Computed values

Task: estimate the rev-vdW-DF2 result for the elementary step Ir(C2H5)(CO)3* + * → Ir(CO)3* + C2H5* on Ir(111) (remark: this method missed its lab check; a ligand is bound by another atom than usual; the barrier may be far too high, as the path may not begin at the reactant's lowest pose).
Answer: barrier height from the adsorbed reactant to the transition state 1.43 eV

Q: What does PBE0-D3(BJ)//ωB97X-D3(BJ) give for H atom elimination upon electron attachment to isolated CHF2CF2CH2F yielding CHF2CF2CHF⁻ as fragments held weakly together (parent molecule: 1,1,2,2,3-pentafluoropropane) (remark: not checked against measurements)?
A: The thermochemical reaction threshold ΔE(0 K) is 1.72 eV.

Task: estimate the ωB97M-V//ωB97X-D3(BJ) result for the gas-phase abstraction MoOF4 + H → MoOF3 + HF (remark: this method missed its lab check on transition metals' reaction enthalpies).
Answer: H(products) − H(reactants) at 298 K -146.3 kJ mol⁻¹, molar Gibbs energy change on reaction at 100 °C and a pressure of 1 bar -173.1 kJ mol⁻¹, molar Gibbs energy change on reaction at 200 °C and a pressure of 1 bar -179.6 kJ mol⁻¹, molar Gibbs energy change on reaction at 300 °C and a pressure of 1 bar -185.8 kJ mol⁻¹ and molar Gibbs energy change on reaction at 400 °C and a pressure of 1 bar -191.8 kJ mol⁻¹

Task: estimate the r²SCAN+rVV10 result for a free-standing (101) film of 8 cation layers cut from polar orthorhombic (Pca21) ZrO2 (polar axis c, with 1 × (O replaced by N on the positive face and O replaced by F on the negative face) per 37 Å² cell) (remark: not checked against measurements).
Answer: interlayer separation Δz between cation planes 1 and 2 (plane 1 at the positive polar surface) 1.333 Å, interlayer separation Δz between cation planes 2 and 3 (plane 1 at the positive polar surface) 1.999 Å, interlayer separation Δz between cation planes 3 and 4 (plane 1 at the positive polar surface) 1.787 Å, interlayer separation Δz between cation planes 4 and 5 (plane 1 at the positive polar surface) 1.859 Å, interlayer separation Δz between cation planes 5 and 6 (plane 1 at the positive polar surface) 1.796 Å and interlayer separation Δz between cation planes 6 and 7 (plane 1 at the positive polar surface) 1.938 Å

Q: What does B2GP-PLYP-D3(BJ)//ωB97X-D3(BJ) give for the gas-phase dissociative electron attachment e⁻ + ZrF4(NH3) → ZrF3(NH3) + F⁻ (remark: not checked against measurements)?
A: The thermochemical reaction threshold ΔE(0 K) is 3.43 eV.

Task: estimate the r²SCAN result for a Zn atom (neighbours O at 1.82, 1.84 and 2.23 Å; nearest metal Zn at 3.05 Å; 2.23 Å from the defect) at an O vacancy (charge +2; the missing O was bonded to 1 Ga and 3 Zn; nearest metals Ga at 2.1 Å, Zn at 2.2 Å, Zn at 2.4 Å, Zn at 3.1 Å and Zn at 3.1 Å) in a-GaZnO (Ga:Zn = 1:2) (remark: such values missed their lab check; a learned potential made the glass).
Answer: ⁶⁷Zn NQCC (C_Q) -50.8 MHz and quadrupole asymmetry parameter η 0.64

Task: estimate the rev-vdW-DF2 result for the surface reaction CH3C(CH)O* + O* ⟶ CH3C(C)O* + OH* on the Ru(10-15) slab.
Answer: transition-state C–H bond length for the bond being broken 1.38 Å, H···O distance in the TS geometry (bond making) 1.31 Å, ν‡ (magnitude of the imaginary frequency, fixed slab) 1504 cm^-1, net atomic Bader charges summed over the adsorbate in the transition state -1.42 e and zero-point energy correction to the forward activation energy -0.18 eV

Task: estimate the HSE result for the boron-vacancy pair (B_Ge–V_Si) in zinc-blende SiGe (an ordered alloy, charge -1, spin 1, about C3v symmetry, nucleus: Ge with 4 Si at 2.40 to 2.41 Å, 4.08 Å from the atom with the most spin, mean of 3 alike) (remark: the ground state is unsure; the isotropic part lacks core polarization).
Answer: isotropic ⁷³Ge hyperfine constant -4.19 MHz and ⁷³Ge anisotropic hf coupling A_aniso (A∥ = A_iso + 2A_aniso) -0.77 MHz

Q: What does one-shot HSE06 on r²SCAN+rVV10 orbitals and geometries give for a freestanding anatase (I41/amd) TiO2 (100) slab with 12 cation layers (nothing adsorbed on either face) (remark: not checked against measurements)?
A: The surface energy γ (mean of both faces) is 0.70 J/m².

Task: estimate the transition-state theory on r²SCAN+rVV10 result for the reaction [CH3S]* + Ru(tmm)(CO)3 → [CH3S]Ru(tmm)(CO)2* + CO (Ru(tmm)(CO)3 = tricarbonyl(trimethylenemethane)ruthenium) at a full inhibitor layer of methanethiol (bound by MeSH → CH3S* + ½ H2; 6.1 per nm²) on clean copper (111) surface (cell footprint 1.48 nm², gas pressure set to 10 Pa) (remark: not checked against measurements; an unconfirmed saddle; with estimated vibrations).
Answer: common logarithm of the net per-site reaction rate in s⁻¹ at 150 °C, competition from other reactions ignored -18.4, common logarithm of the net per-site reaction rate in s⁻¹ at 250 °C, competition from other reactions ignored -15.0 and common logarithm of the net per-site reaction rate in s⁻¹ at 350 °C, competition from other reactions ignored -12.6

Q: What does RPBE//r²SCAN+rVV10 give for the etch step (*O)3Si(SH) + H2O(g) → (*O)2Si(OH)(SH) + *OH (H2O breaking the Si-O back bond) on hydroxylated (101) face of α-cristobalite (SiO2) bearing 4.9 Q³ silanols per nm² (cell area 1.63 nm²) (remark: not checked against measurements)?
A: The adsorption energy of the pre-reaction complex (negative if exothermic) is -0.30 eV, the reaction energy from separated reactants to product is 1.65 eV and the energy change on forming the product from the separated reactants at the most favourable site identified is 0.27 eV.

Q: What does binary-encounter-Bethe (BEB) theory on Hartree-Fock orbitals with an ωB97M-V threshold give for gaseous Co(OMe) (name: methoxocobalt) (remark: not checked against measurements; its ionization threshold is unsure; Hartree-Fock's electronic state may differ from DFT's; a ground state's spin is unsure; spin-contaminated)?
A: The total electron-impact ionization cross section Q_ion(50 eV) is 7.08 Å², the total electron-impact ionization cross section Q_ion(70 eV) is 7.58 Å², the total electron-impact ionization cross section Q_ion(100 eV) is 7.57 Å², the total electron-impact ionization cross section Q_ion(200 eV) is 6.44 Å², the total electron-impact ionization cross section Q_ion(500 eV) is 4.11 Å² and the total electron-impact ionization cross section Q_ion(1000 eV) is 2.60 Å².

Task: estimate the transition-state theory on CCSD(T)//PBE0-D3(BJ) result for the gas-phase reaction Hf(iPr)Cl3 → HfHCl3 + propene (remark: not checked against measurements).
Answer: common logarithm of the unimolecular rate coefficient in the high-pressure limit (s⁻¹), 200 °C -1.8, common logarithm of the unimolecular rate coefficient in the high-pressure limit (s⁻¹), 300 °C 0.8 and common logarithm of the unimolecular rate coefficient in the high-pressure limit (s⁻¹), 400 °C 2.6

Task: estimate the a collision-limit estimate on PBE0-D3(BJ) result for the gas-phase reaction SiPhCl3 → SiCl3 + Ph (remark: not checked against measurements).
Answer: log10 k∞ (s⁻¹), upper bound, 200 °C -26.1, log10 k∞ (s⁻¹), upper bound, 300 °C -18.1 and log10 k∞ (s⁻¹), upper bound, 400 °C -12.6

Q: What does CCSD(T)//ωB97X-D3(BJ) give for the gas-phase DEA reaction SnH2(C2H4) + e⁻ → SnH(C2H4) + H⁻ (remark: not checked against measurements)?
A: The thermochemical reaction threshold ΔE(0 K) is 1.89 eV.

Q: What does r²SCAN give for an O atom (bonded to 2 In and 2 Zn at 1.90 to 2.24 Å) in non-crystalline In–Ga–Zn oxide with [In]:[Ga]:[Zn] = 3:1:2 (undefected host, quenched structure no. 2) (remark: such values missed their lab check; a learned potential made the glass)?
A: The nuclear quadrupole coupling constant C_Q of ¹⁷O is -1.85 MHz and the quadrupole asymmetry parameter η is 0.64.